DFT results

tetragonal TaFePt$_{14}$ [P4/mmm, #123] / r2SCAN meta-GGA / lattice constant a: 5.544 Å / lattice constant c: 7.935 Å
trigonal PdTl$_2$F$_6$ [P-3m1, #164], Pb replacing Tl, 1/6 substitution / HSE06 hybrid DFT / lattice constant a: 5.970 Å / change in volume per atom: 1.306 %
tetragonal SrRuSn$_3$ [I4mm, #107], Ga replacing Sn (6-fold site), 1/15 substitution / r2SCAN meta-GGA / lattice constant a: 4.810 Å / lattice constant c: 11.13 Å / mean distance from the doped site to its 2 nearest neighbours: 2.381 Å / change in volume per atom: -0.524 %
MgO [Fm-3m], Hf substituting for Mg, 1 in 27 / r2SCAN meta-GGA / lattice constant a: 4.231 Å / mean distance from the doped site to its 6 nearest neighbours: 2.221 Å / change in volume per atom: 1.923 %
monoclinic Sr$_2$GeO$_4$ [P2$_1$/c, #14], Au replacing Ge, 1/4 substitution / HSE06 hybrid DFT / lattice constant a: 5.917 Å / lattice constant b: 7.279 Å / lattice constant c: 11.38 Å / mean distance from the doped site to its 4 nearest neighbours: 1.949 Å / change in volume per atom: 3.022 %
rhombohedral Au$_6$AgSn$_8$ [R-3, #148] / r2SCAN meta-GGA / lattice constant a: 8.081 Å / lattice constant c: 19.12 Å
ilmenite-type CuVO$_3$ [R-3, #148], Ir replacing Cu, 1/8 substitution / r2SCAN meta-GGA / lattice constant a: 4.954 Å / lattice constant c: 14.00 Å / mean distance from the doped site to its 6 nearest neighbours: 2.042 Å / change in volume per atom: 0.575 %
tetragonal FrAuCl$_3$ [I4/mmm, #139], Ni replacing Au (4-fold site), 1/8 substitution / r2SCAN meta-GGA / lattice constant a: 7.557 Å / lattice constant c: 10.85 Å / mean distance from the doped site to its 4 nearest neighbours: 2.226 Å / change in volume per atom: -2.327 %